First-principles data

| crystal | case | theory | remark | quadrupole coupling C_Q of ⁷¹Ga [MHz] | field-gradient asymmetry η |
|---|---|---|---|---|---|
| a-InGaZnO (In:Ga:Zn = 1:4:1) | Ga atom (bonded to 5 O; 3.50 Å from the defect) at interstitial H (charge +1; as a hydroxyl; nearest metals Ga at 2.4 Å, Zn at 2.5 Å, Ga at 3.1 Å, Ga at 3.2 Å and Ga at 3.3 Å) | DFT-r2SCAN | such values missed their lab check; a learned potential made the glass; includes a lasting rearrangement of the glass; the sign means little, as η is near 1 | -6.7 | 0.94 |